Calculations on rhombohedral GeSiCSn (11-20) (R3m) (slab thickness = 7.5 Å) with GGA-PBE yield a calculated band gap of 0.20 eV.